Computed values

Crystal; Case; Method; Remark; Result
HfO₂; recoiling Hf atom, m-phase (baddeleyite), a < b < c, β = 99°, 7 oxygen neighbours, supercell of 192 atoms at 0 K, launched along [-1 -0.09 0.02], 47° from pointing at a bonded neighbour, closest approach of the path line 0.8 Å to the O atom 3.5 Å ahead; r2SCAN molecular dynamics; -; "greatest kinetic energy of any other atom (after a recoil of 11.9 eV) 1.8 eV; greatest kinetic energy of any other atom (after a recoil of 14.3 eV) 1.1 eV; greatest kinetic energy of any other atom (after a recoil of 17.2 eV) 1.7 eV; greatest kinetic energy of any other atom (after a recoil of 20.6 eV) 2.3 eV; greatest kinetic energy of any other atom (after a recoil of 24.8 eV) 3.2 eV; greatest kinetic energy of any other atom (after a recoil of 29.7 eV) 4.0 eV"
amorphous SiO₂ slab bearing 4.1 OH per square nanometer of surface; "band of the C-C stretch of CH3 bonded to C (mixed with the rock of CH3 bonded to C; N-C stretch of CH3 bonded to N; the higher in wavenumber of 2 such; one mode per cell) at the reacting site after the step (O)2Hf(NEtMe)2* + H2O → (O)2Hf(NEtMe)(OH)* + HNEtMe (earlier: Hf(NEtMe)4 binds at O-H and loses NEtMe as HNEtMe, then the grafted group loses NEtMe as HNEtMe to another O-H), slab model with a cell area of 1.5 nm²"; DFT (PBEsol); "one small patch, and a learned potential made the glass; the product may have lower forms"; mean length of the stretching bonds 1.522 Å